First-principles data

1. Mo2 Ru1 Se4 in P-1, no. 2: HSE06 theoretical band gap 1.07 eV; vs experiment: Mo2 Ru1 Se4 (Chevrel phase, R-3): band gap = 1.3 eV
2. O24 P6 Ti1 V5 in P1, no. 1: HSE06 theoretical band gap 0.59 eV
3. RaRhIrO6 in P312: HSE06 theoretical band gap 0.26 eV
4. Cu3 Ga1 Ti4 in R-3m, no. 166: r²SCAN theoretical band gap 0.00 eV
5. Fe1 Sc2 Sn6 in Cmmm, no. 65: r²SCAN theoretical band gap 0.00 eV
6. Li2 O6 Te1 W1 in P2_1/c, no. 14: r²SCAN theoretical band gap 4.02 eV
7. CsAmSe2 in P63/mmc: HSE06 theoretical band gap 1.06 eV
8. Ce1 Cs2 I2 Se2 in I4/mmm, no. 139: HSE06 theoretical band gap 0.94 eV
9. F8 Ra2 U1 in C2/m, no. 12: HSE06 theoretical band gap 3.61 eV
10. Cu1 La2 S5 Sn1 in Cmc2_1, no. 36: HSE06 theoretical band gap 0.00 eV
11. inverse spinel dicobalt titanate in Imma, no. 74: GW (G₀W₀@r²SCAN) theoretical band gap 1.46 eV
12. As3 P1 Se2 Y6 in C2/m, no. 12: r²SCAN theoretical band gap 0.00 eV
13. Hf2MoGa in P4/mmm: r²SCAN theoretical band gap 0.00 eV
14. B3 Rh1 W3 in Cmcm, no. 63: r²SCAN theoretical band gap 0.00 eV
15. (NH4)2Nd2(CO3)(C2O4)3·2H2O in P-1, no. 2: r²SCAN+rVV10 (remark: 4f levels left out) theoretical band gap 3.72 eV
16. Ho3CuSnS7 in P63: r²SCAN (remark: 4f levels left out) theoretical band gap 1.81 eV
17. I6 Rb5 Tl1 in C2/m, no. 12: HSE06 theoretical band gap 4.72 eV
18. Mn2 Mo1 Pd9 in P4/mmm, no. 123: r²SCAN theoretical band gap 0.00 eV
19. C28H30N4O2S2 in P-1, no. 2: r²SCAN+rVV10 theoretical band gap 1.06 eV
20. Ge2 Li4 N6 Sr3 in C2/m, no. 12: HSE06 theoretical band gap 3.40 eV
21. Pu2 Rb3 Se6 Zr1 in C2/m, no. 12: HSE06 theoretical band gap 0.13 eV
22. Ag1 F6 Pd1 Rb2 in Fm-3m, no. 225: HSE06 theoretical band gap 0.00 eV
23. Ge1 Na1 Se3 V1 in P2_1/m, no. 11: r²SCAN+rVV10 theoretical band gap 0.22 eV
24. Al1 Ga2 Zr2 in Fdd2, no. 43: r²SCAN theoretical band gap 0.00 eV
25. Br1 Cs2 I5 U1 in Cm, no. 8: HSE06 theoretical band gap 2.71 eV
26. C2 Ga2 Ta1 V3 in P3m1, no. 156: r²SCAN theoretical band gap 0.00 eV
27. Ca1 Np3 O12 Rb4 in Im-3m, no. 229: r²SCAN theoretical band gap 1.72 eV
28. C38H30Cl2O2P2Ru in P-1, no. 2: HSE06 theoretical band gap 3.92 eV
29. Br5 Cl1 Rb2 Re1 in I4mm, no. 107: HSE06 theoretical band gap 2.66 eV
30. Tl2MgGeCl6 in R-3: HSE06 theoretical band gap 4.18 eV
31. Ag5 Br8 Li1 in I-4, no. 82: HSE06 theoretical band gap 0.00 eV
32. Na3Ca2NpSe6 in C2/m: HSE06 theoretical band gap 1.13 eV